## tetragonal LiCuAl2Se4 (I-42m, No. 121)
PBEsol results
remark: doubtful
hole conductivity effective mass (directional harmonic mean): 0.578 m_0

## Ag5AuO4 (C2/m)
r2SCAN results
mean interatomic distance between silver and its 2 nearest neighbouring atoms: 2.038 Å
mean interatomic distance between gold and its 2 nearest neighbouring atoms: 1.991 Å